{"compound": "lanthanum rhodium germanide (La2RhGe2)", "space_group": "C2/m", "method": "r²SCAN", "first-neighbor distance r(Rh–Ge) [Å]": 2.52, "first-neighbor distance r(La–Rh) [Å]": 3.10, "first-neighbor distance r(La–Ge) [Å]": 3.13}
{"compound": "CsRbMgSn intermetallic", "space_group": "Amm2", "method": "r²SCAN", "first-neighbor distance r(Mg–Sn) [Å]": 2.78, "dNN(Cs–Cs) [Å]": 3.99, "dNN(Rb–Rb) [Å]": 4.01}
{"compound": "Fr2PtS2", "space_group": "Immm", "method": "r²SCAN+rVV10", "first-neighbor distance r(Pt–S) [Å]": 2.39, "first-neighbor distance r(Fr–S) [Å]": 3.56}
{"compound": "NaNi3O6", "space_group": "C2/m", "method": "r²SCAN+U", "first-neighbor distance r(Ni–O) [Å]": 1.84, "first-neighbor distance r(Na–O) [Å]": 2.38}
{"compound": "TaPdPt intermetallic", "space_group": "Ama2", "method": "r²SCAN", "first-neighbor distance r(Ta–Pt) [Å]": 2.70, "first-neighbor distance r(Pd–Pt) [Å]": 2.73}
{"compound": "FeBe5 intermetallic", "space_group": "F-43m", "method": "r²SCAN", "dNN(Be–Be) [Å]": 2.07, "first-neighbor distance r(Fe–Be) [Å]": 2.43}
{"compound": "Sr2Te2S5", "space_group": "P-1", "method": "r²SCAN+rVV10", "first-neighbor distance r(Te–S) [Å]": 2.39, "first-neighbor distance r(Sr–S) [Å]": 2.97}
{"compound": "GaCr2VO6", "space_group": "R3", "method": "r²SCAN+U", "first-neighbor distance r(Ga–O) [Å]": 1.92, "first-neighbor distance r(Cr–O) [Å]": 1.96, "first-neighbor distance r(V–O) [Å]": 1.97}
{"compound": "MgTiO(BO3)", "space_group": "P2_1/c", "method": "r²SCAN+U", "first-neighbor distance r(B–O) [Å]": 1.34, "first-neighbor distance r(Ti–O) [Å]": 1.96, "first-neighbor distance r(Mg–O) [Å]": 2.01}
{"compound": "Fe2Ni3Ga intermetallic", "space_group": "P-3m1", "method": "r²SCAN", "first-neighbor distance r(Fe–Ni) [Å]": 2.39, "first-neighbor distance r(Ni–Ga) [Å]": 2.46}
{"compound": "Ba4Ag3Al intermetallic", "space_group": "Pmm2", "method": "r²SCAN", "first-neighbor distance r(Ag–Al) [Å]": 2.79, "dNN(Ag–Ag) [Å]": 2.92, "first-neighbor distance r(Ba–Ag) [Å]": 3.38, "first-neighbor distance r(Ba–Al) [Å]": 3.45}
{"compound": "NiPdCu2", "space_group": "Pmmn", "method": "r²SCAN", "first-neighbor distance r(Ni–Cu) [Å]": 2.52, "first-neighbor distance r(Pd–Cu) [Å]": 2.57}
{"compound": "potassium sodium manganese bromide (KNa2MnBr6)", "space_group": "P1", "method": "r²SCAN+U+rVV10", "first-neighbor distance r(Mn–Br) [Å]": 2.50, "first-neighbor distance r(Na–Br) [Å]": 2.79, "first-neighbor distance r(K–Br) [Å]": 3.08}
{"compound": "Mg5AgIn8 intermetallic", "space_group": "I-4", "method": "r²SCAN", "first-neighbor distance r(Ag–In) [Å]": 2.85, "first-neighbor distance r(Mg–In) [Å]": 2.97}
{"compound": "calcium platinum aluminum silicide (CaPt2AlSi)", "space_group": "I-4m2", "method": "r²SCAN", "first-neighbor distance r(Pt–Al) [Å]": 2.45, "first-neighbor distance r(Pt–Si) [Å]": 2.45, "first-neighbor distance r(Ca–Pt) [Å]": 3.21}
{"compound": "Sr2Ni2GeN", "space_group": "Immm", "method": "r²SCAN", "first-neighbor distance r(Ni–N) [Å]": 1.80, "first-neighbor distance r(Ni–Ge) [Å]": 2.37, "first-neighbor distance r(Sr–N) [Å]": 2.64}